{"formula": "Hf4CoAg", "sg": "P4/mmm", "xc": "r2SCAN+rVV10", "volume [Å³/atom]": 18.9}